DFT results

K$_2$PdF$_4$ (potassium tetrafluoropalladate(II)) in I4/mmm, -3% biaxial strain in the (001) plane; SCAN; density of states within about 0.2 eV of the Fermi level: 0.264 states/eV per atom
HfNb$_4$N$_5$ in I4/mmm; DFT (r2SCAN); density of states within about 0.2 eV of the Fermi level: 0.349 states/eV per atom
WMoN2 in P-3m1, +3.6% biaxial strain in the (0001) plane, other dimensions held; DFT (r2SCAN); density of states within about 0.2 eV of the Fermi level: 0.450 states/eV per atom; mean Fermi velocity: 7.086 10⁵ m/s
RuPt in R$\bar{3}$m; DFT (r2SCAN); density of states within about 0.2 eV of the Fermi level: 1.329 states/eV per atom; mean Fermi velocity: 4.587 10⁵ m/s